Calculated properties

| compound | space group | case | method | remark | result |
|---|---|---|---|---|---|
| CdCuO2 | R3m | - | SevenNet-l3i5 (machine-learned potential) | - | elastic stiffness c44 11.49 GPa; Poisson's ratio (Hill) 0.433; polycrystalline longitudinal sound velocity 4.516 km/s; transverse acoustic velocity vT in polycrystalline form 1.552 km/s; Debye temperature ΘD from the average sound velocity 216.5 K |
| GaAlPSb | P3m1 | - | r2SCAN | - | lowest zone-center optical phonon frequency (negative if imaginary) 71.69 cm-1 |
| CaFeNbO6Pb | F-43m | - | CHGNet 0.3.0 (machine-learned potential) | not the ground state | average volume per atom 12.9 A^3/atom |
| In2GaAlSe6 | P-6m2 | - | PBEsol+D3(BJ)-ATM | doubtful | elastic stiffness c44 31.13 GPa; Poisson's ratio (Hill) 0.374; polycrystalline longitudinal sound velocity 4.128 km/s; transverse acoustic velocity vT in polycrystalline form 1.854 km/s; Debye temperature ΘD from the average sound velocity 216.9 K |
| AlCu2Pt | R3m | - | PET-OMat-S (machine-learned potential) | - | lowest zone-center optical phonon frequency (negative if imaginary) 46.20 cm-1 |
| monoclinic copper difluoride | - | uniaxial ε_[001] = -4.5%, ε⊥ = 0 | PBE | not the ground state | ⟨dNN⟩ 1.933 Å; min. F–1NN distance 1.933 Å; maximum first-shell bond length around fluorine 1.938 Å |
| O6TeW | P21/c | - | PBEsol | - | mass density 6.857 g/cm³; ⟨dNN⟩ 1.900 Å; a-axis length 5.108 Å; cell length b 5.262 Å; c 8.943 Å; conventional unit cell angle β 124.8 ° |
| PtPdSi | P-62m | - | SevenNet-l3i5 (machine-learned potential) | without LO-TO splitting | highest phonon wavenumber at q = 0 (without LO–TO splitting) 352 cm-1 |